Computed values

| Crystal | Symmetry | Case | Theory | Result |
|---|---|---|---|---|
| At1 Hg1 | F-43m, No. 216 | - | TASK | computed electronic band gap 0.00 eV |
| C1 Ti2 Zr1 | P63/mmc, No. 194 | - | r2SCAN | formation energy from the elements -0.55 eV atom⁻¹ |
| Al2 O1 Y6 | Fm-3m, No. 225 | - | HSEsol | computed electronic band gap 0.00 eV |
| Al1 As2 Ga3 P2 | Pmm2, No. 25 | at 1 GPa | HSE06 | mean atomic volume 21.4 Å³/atom |
| GaAl3N4 | P-43m | - | r2SCAN-L | mean atomic volume 10.6 Å³/atom |
| CaPdSn | P4/nmm | - | LDA | mean atomic volume 23.0 Å³/atom |
| TaNb2Os3Rh6 | C2/m | - | r2SCAN | computed electronic band gap 0.00 eV |
| Ba1 I6 K2 Sr1 | R3, No. 146 | - | r2SCAN | hole effective mass (harmonic mean over directions) 1.114 m_0 |
| Ir3 Pb1 Sn2 | R32, No. 155 | - | r2SCAN+rVV10 | formation energy from the elements -0.10 eV atom⁻¹ |
| Mg3 O1 Sn1 | Pm-3m, No. 221 | - | LDA | lowest q = 0 optical phonon frequency ν_opt (minus sign if imaginary) 161.0 cm⁻¹ |
| B3 N2 P1 | Imm2, No. 44 | +2.4% biaxial strain in the (100) plane | GFN1-xTB (tight binding) | computed smallest valence-to-conduction band gap at the same k-point 3.434 eV |
| Al4 Ga1 | I4/m, No. 87 | - | PBEsol | bulk modulus 76 GPa |
| WAlO4 | C2/m | - | HSE06 | distance from aluminum to the closest atom in its first coordination shell 1.886 Å; distance from Al to its farthest first-shell neighbor 1.914 Å |
| Ti3 Zn4 Zr1 | P4mm, No. 99 | - | r2SCAN | calculated density 6.346 g/cm3; average nearest-neighbor distance ⟨d_NN⟩ 2.723 Å; length of lattice vector a 4.122 Å; c-axis lattice parameter 7.644 Å; avg. NN distance at the Zn site (14 neighbors) 2.936 Å |
| Al1 Ni6 Zr1 | P4/mmm, No. 123 | - | r2SCAN+SOC | mean atomic volume 11.9 Å³/atom |
| Co3 Ge1 | I4/mmm, No. 139 | - | WC | net magnetization 0.74 μB/atom |